When Ta-site vacancy in a-Ta4N5 (unweighted average over sites) is calculated with RPBE on r²SCAN geometries (remark: not checked against measurements; a learned potential made the glass; sites were chosen for an easy hop of the host's atom), the barrier for a neighbouring Ta atom to hop in is 0.95 eV.